Calculated properties

1. hydroxylated m-HfO<sub>2</sub>(-111) (2.3 terminal OH/nm², 2.3 bridging OH/nm²), reaction O-H* + RuO4 → O-RuO3(OH)*, in-plane cell area 1.31 nm², pressure of the gas 10 Pa: transition-state theory on HSE06-D3(BJ)//r²SCAN+rVV10 (remark: r2SCAN+rVV10 missed its lab check on sticking probabilities; a lower path may exist; the adsorbed and transition states count from slightly different forms of the surface; the reference surface relaxed to a lower form; the surface rearranged as it relaxed) Arrhenius activation energy at 250 °C, relative to the adsorbed state 1.09 eV, log10(k/s⁻¹) from the adsorbed state at 250 °C 2.6, log10 of the site-normalized forward reaction rate in s⁻¹ at 250 °C, treating the reaction as irreversible -0.6
2. TiN(100) (clean surface), tris(methylcyclopentadienyl)yttrium adsorbed on a full inhibitor layer of aniline (bound by aniline → C6H6N* + ½ H2; 4.5 per nm²), 1.78 nm² supercell: r²SCAN+rVV10 (remark: not checked against measurements) molecular E<sub>ads</sub>, negative for exothermic adsorption -0.55 eV
3. clean W(110), reaction C8H20NSi* + H2O → SiMe2(nBu)(NMe2) + OH* at a full inhibitor layer of butyl(dimethylamino)dimethylsilane (bound by SiMe2(nBu)(NMe2) → SiC8H20N* + ½ H2; 2.0 per nm²), 1.48 nm² supercell: rev-vdW-DF2//r²SCAN+rVV10 (remark: r2SCAN+rVV10 missed its lab check on layers' densities and losses; a higher saddle may lie on the way) activation energy E<sub>a</sub> referenced to the adsorbed state 0.73 eV, apparent barrier (transition state vs. separated reactants) 0.60 eV
4. hydroxylated hexagonal La<sub>2</sub>O<sub>3</sub>(0001) (10.0 OH/nm²), MoO2Cl2 adsorbed on a full inhibitor layer of butanethiol (bound by BuSH + OH* → C4H9S* + H2O; 5.8 per nm²), less one molecule per cell,, in-plane cell area 1.20 nm², pressure of the gas 10 Pa: transition-state theory on HSE06-D3(BJ)//r²SCAN+rVV10 (remark: not checked against measurements; the slab has a lower form; the surface has many forms, and lower ones may exist; with estimated vibrations) log10 θ<sub>eq</sub> of the intact molecule at 400 °C, neglecting reactions -8.5